First-principles data

Bi₃Se₄ (R3̄m) by r2SCAN+rVV10 → unscreened free-electron (Drude) plasma energy 3.11 eV, lowest unscreened intraband plasma energy over electric-field directions 1.83 eV, lowest plasmon excitation energy 7.40 eV, α_s (opaque sample) 50 %, visible light transmittance of a 10 nm film 16 %, hyperbolic window width 0.04 eV
Pd4AgAu (Cmmm) by DFT (r2SCAN) → unscreened free-electron (Drude) plasma energy 5.37 eV, lowest unscreened intraband plasma energy over electric-field directions 5.05 eV, quasi-static Q_LSPR (−ε_1/ε_2) at 633 nm 0.63, α_s (opaque sample) 31 %, visible light transmittance of a 10 nm film 27 %, hyperbolic window width 0.00 eV
La3Pd3Cu2 (Cmcm) by DFT (r2SCAN) → unscreened free-electron (Drude) plasma energy 2.32 eV, lowest unscreened intraband plasma energy over electric-field directions 1.83 eV, lowest plasmon excitation energy 10.02 eV, quasi-static Q_LSPR (−ε_1/ε_2) at 633 nm 0.22, α_s (opaque sample) 43 %, visible light transmittance of a 10 nm film 33 %
AuGeSb2 (I-42d) by r2SCAN+rVV10 → unscreened free-electron (Drude) plasma energy 3.79 eV, lowest unscreened intraband plasma energy over electric-field directions 3.71 eV, lowest plasmon excitation energy 13.36 eV, α_s (opaque sample) 51 %, visible light transmittance of a 10 nm film 37 %, hyperbolic window width 0.00 eV
Ni3Cu (P-6m2) by DFT (r2SCAN) → unscreened free-electron (Drude) plasma energy 6.23 eV, lowest unscreened intraband plasma energy over electric-field directions 5.38 eV, quasi-static Q_LSPR (−ε_1/ε_2) at 633 nm 0.58, α_s (opaque sample) 29 %, visible light transmittance of a 10 nm film 19 %, hyperbolic window width 0.00 eV
Sr₂PtZn₇ (P4̄m2) by DFT (r2SCAN) → unscreened free-electron (Drude) plasma energy 5.34 eV, lowest unscreened intraband plasma energy over electric-field directions 4.03 eV, lowest plasmon excitation energy 10.83 eV, quasi-static Q_LSPR (−ε_1/ε_2) at 633 nm 1.3, α_s (opaque sample) 26 %, visible light transmittance of a 10 nm film 36 %
Nb₃Zn₃N (Fd3̄m) by DFT (r2SCAN) → unscreened free-electron (Drude) plasma energy 2.19 eV, lowest plasmon excitation energy 16.40 eV, α_s (opaque sample) 45 %, visible light transmittance of a 10 nm film 22 %, average interband dielectric loss factor ε″ over the 800–2500 nm band 37
CaSc₃Zr₂N₆ (C2/m) by DFT (r2SCAN) → unscreened free-electron (Drude) plasma energy 3.95 eV, lowest unscreened intraband plasma energy over electric-field directions 3.42 eV, lowest plasmon excitation energy 1.48 eV, width of the transparent window on the high-energy side of the plasmon 0.77 eV, α_s (opaque sample) 62 %, visible light transmittance of a 10 nm film 77 %
Zn₂Al₃ (C2/m) by DFT (r2SCAN) → unscreened free-electron (Drude) plasma energy 9.32 eV, lowest unscreened intraband plasma energy over electric-field directions 8.46 eV, lowest plasmon excitation energy 14.65 eV, quasi-static Q_LSPR (−ε_1/ε_2) at 633 nm 1.9, α_s (opaque sample) 10 %, visible light transmittance of a 10 nm film 9 %
La₄Ir₂Cu (C2/m) by DFT (r2SCAN) → unscreened free-electron (Drude) plasma energy 2.75 eV, lowest unscreened intraband plasma energy over electric-field directions 2.51 eV, lowest plasmon excitation energy 11.34 eV, quasi-static Q_LSPR (−ε_1/ε_2) at 633 nm 0.12, α_s (opaque sample) 46 %, visible light transmittance of a 10 nm film 37 %
Sr₂Ag₂Al (Fdd2) by DFT (r2SCAN) → unscreened free-electron (Drude) plasma energy 3.12 eV, lowest unscreened intraband plasma energy over electric-field directions 2.23 eV, lowest plasmon excitation energy 8.85 eV, quasi-static Q_LSPR (−ε_1/ε_2) at 633 nm 0.95, α_s (opaque sample) 32 %, visible light transmittance of a 10 nm film 38 %
Ti₆Ir₅Cu (Immm) by DFT (r2SCAN) → unscreened free-electron (Drude) plasma energy 4.28 eV, lowest unscreened intraband plasma energy over electric-field directions 3.57 eV, lowest plasmon excitation energy 13.51 eV, α_s (opaque sample) 43 %, visible light transmittance of a 10 nm film 22 %, hyperbolic window width 0.00 eV
MnIrZnGa (F4̄3m) by DFT (r2SCAN) → unscreened free-electron (Drude) plasma energy 6.20 eV, lowest plasmon excitation energy 18.87 eV, quasi-static Q_LSPR (−ε_1/ε_2) at 633 nm 0.01, α_s (opaque sample) 42 %, visible light transmittance of a 10 nm film 35 %, average interband dielectric loss factor ε″ over the 800–2500 nm band 15
Y3Au4Zn2 (Amm2) by DFT (r2SCAN) → unscreened free-electron (Drude) plasma energy 4.30 eV, lowest unscreened intraband plasma energy over electric-field directions 3.79 eV, lowest plasmon excitation energy 11.99 eV, α_s (opaque sample) 38 %, visible light transmittance of a 10 nm film 24 %, hyperbolic window width 0.00 eV
HfTi2Al5 (I4/mmm) by DFT (r2SCAN) → unscreened free-electron (Drude) plasma energy 3.95 eV, lowest unscreened intraband plasma energy over electric-field directions 3.20 eV, lowest plasmon excitation energy 16.76 eV, quasi-static Q_LSPR (−ε_1/ε_2) at 633 nm 0.00, α_s (opaque sample) 43 %, visible light transmittance of a 10 nm film 20 %
Au₄In₂Si (P2₁/m) by DFT (r2SCAN) → unscreened free-electron (Drude) plasma energy 4.86 eV, lowest unscreened intraband plasma energy over electric-field directions 4.75 eV, lowest plasmon excitation energy 11.23 eV, quasi-static Q_LSPR (−ε_1/ε_2) at 633 nm 0.86, α_s (opaque sample) 27 %, visible light transmittance of a 10 nm film 21 %
Mg₂Cu₅Ga₄ (Fmmm) by DFT (r2SCAN) → unscreened free-electron (Drude) plasma energy 5.22 eV, lowest unscreened intraband plasma energy over electric-field directions 4.54 eV, lowest plasmon excitation energy 13.28 eV, quasi-static Q_LSPR (−ε_1/ε_2) at 633 nm 0.72, α_s (opaque sample) 30 %, visible light transmittance of a 10 nm film 20 %
Y₂Ir₄ZnSn₃ (P4̄m2) by DFT (r2SCAN) → unscreened free-electron (Drude) plasma energy 3.82 eV, lowest unscreened intraband plasma energy over electric-field directions 3.06 eV, lowest plasmon excitation energy 14.28 eV, α_s (opaque sample) 44 %, visible light transmittance of a 10 nm film 26 %, hyperbolic window width 0.00 eV
La5Ag4Zn (P4/mmm) by DFT (r2SCAN) → unscreened free-electron (Drude) plasma energy 4.10 eV, lowest unscreened intraband plasma energy over electric-field directions 3.35 eV, lowest plasmon excitation energy 11.18 eV, quasi-static Q_LSPR (−ε_1/ε_2) at 633 nm 0.30, α_s (opaque sample) 40 %, visible light transmittance of a 10 nm film 32 %
La₈P₃Te₄S (R3̄m) by r2SCAN+rVV10 → unscreened free-electron (Drude) plasma energy 2.93 eV, lowest unscreened intraband plasma energy over electric-field directions 2.21 eV, lowest plasmon excitation energy 1.61 eV, width of the transparent window on the high-energy side of the plasmon 0.00 eV, α_s (opaque sample) 61 %, visible light transmittance of a 10 nm film 69 %
Sr₂Pt₄Si₂As (I4̄m2) by DFT (r2SCAN) → unscreened free-electron (Drude) plasma energy 2.87 eV, lowest unscreened intraband plasma energy over electric-field directions 1.88 eV, lowest plasmon excitation energy 14.26 eV, quasi-static Q_LSPR (−ε_1/ε_2) at 633 nm 0.12, α_s (opaque sample) 47 %, visible light transmittance of a 10 nm film 35 %
Sr₂BiZnO₅ (Cmc2₁) by DFT (r2SCAN) → unscreened free-electron (Drude) plasma energy 1.55 eV, lowest unscreened intraband plasma energy over electric-field directions 0.63 eV, lowest plasmon excitation energy 0.99 eV, threshold photon energy ħω_ib for interband absorption 2.33 eV, width of the transparent window on the high-energy side of the plasmon 1.34 eV, α_s (opaque sample) 83 %
Ti₈Cu₃Ag (P4/mmm) by DFT (r2SCAN) → unscreened free-electron (Drude) plasma energy 3.01 eV, lowest unscreened intraband plasma energy over electric-field directions 2.35 eV, lowest plasmon excitation energy 14.64 eV, quasi-static Q_LSPR (−ε_1/ε_2) at 633 nm 0.05, α_s (opaque sample) 40 %, visible light transmittance of a 10 nm film 16 %
LaMgPd₄Ga₂ (R3̄m) by DFT (r2SCAN) → unscreened free-electron (Drude) plasma energy 5.11 eV, lowest unscreened intraband plasma energy over electric-field directions 3.88 eV, lowest plasmon excitation energy 11.48 eV, quasi-static Q_LSPR (−ε_1/ε_2) at 633 nm 0.96, α_s (opaque sample) 31 %, visible light transmittance of a 10 nm film 42 %